PBE gives the (010) face of příbramite (copper antimony diselenide) (space group #62) (film 8.1 angstroms in thickness) a surface energy per unit area of 0.17 J m⁻².

r2SCAN gives monoclinic Ti2SiGe (100) (space group #12) (film 8.7 angstroms in thickness) a surface energy per unit area of 1.07 J m⁻².

BLYP predicts that the (010) surface of NaNO2 (space group Imm2) (5.4 Å film) (remark: doubtful: it includes the strain energy of another functional's geometry) has a surface energy per unit area of 0.35 J m⁻².

WC predicts that NaCl-type cadmium sulphide (110) (film 13.3 angstroms in thickness) (remark: doubtful: it includes the strain energy of another functional's geometry) has a surface energy per unit area of 0.72 J m⁻².

PBE predicts that monoclinic hafnia (010) (film 7.8 angstroms in thickness) (remark: doubtful: the cell's symmetry or starting geometry may have kept it from a lower structure) has a surface energy per unit area of 2.43 J m⁻².

PBEsol predicts that the (110) surface of VFe (space group Pm-3m) (8.0 Å film) has a surface energy per unit area of 2.65 J m⁻².

r2SCAN predicts that β-silicon nitride (0001) (film 4.4 angstroms in thickness) has a surface energy per unit area of 3.20 J m⁻². In the lab, Si3N4 (phase not stated) shows a mean surface energy of 1.8 J/m² (powder, clean, not oxidised).

PET-MAD-S 1.6 (machine-learned potential) predicts that rhombohedral indium(III) oxide (10-11) (film 4.6 angstroms in thickness) has a surface energy per unit area of 1.35 J m⁻².

PW91 gives monoclinic zirconium titanate (110) (space group #12) (film 3.6 angstroms in thickness) (remark: doubtful: it includes the strain energy of another functional's geometry) a surface energy per unit area of 0.55 J m⁻².

SCAN gives the (110) surface of RbNaClI (space group P4mm) (6.5 Å film) (remark: doubtful: it includes the strain energy of another functional's geometry) a surface energy per unit area of 0.13 J m⁻².

EAM (force field) predicts that the (100) face of monoclinic FeNi4 intermetallic (space group #12) (film 10.8 angstroms in thickness) has a surface energy per unit area of 1.95 J m⁻².

PET-MAD-S 1.6 (machine-learned potential) gives monoclinic Sn2Sb2Te5 (010) (space group #8) (film 12.4 angstroms in thickness) a surface energy per unit area of 0.13 J m⁻².